Simulation summary

Q: What does HSE06 give for GaAlMn2LaGe in P4mm, No. 99 (remark: doubtful: it relaxed to a cell whose proportions differ from the given one's by over 8%)?
A: The magnetic moment is 1.49 Bohr magnetons per atom.

Task: estimate the HSE06 result for Sb4O7 in P-1, No. 2.
Answer: theoretical lowest direct band-gap energy E_dir 3.973 eV, Voigt–Reuss–Hill shear modulus 37.70 GPa, Hill-averaged Young's modulus 88.22 GPa, Poisson's ratio (Hill) 0.170, isotropic aggregate VP 3.979 km s⁻¹ and speed of sound (shear waves, polycrystal) 2.509 km s⁻¹

Q: What does PET-OMat-S (machine-learned potential) give for GaRhRuZr in F-43m, No. 216?
A: The volume is 15.7 Å³ per atom.

Q: What does r2SCAN+rVV10 give for ZnNiCoMn in F-43m, No. 216?
A: The magnetic moment is 1.20 Bohr magnetons per atom.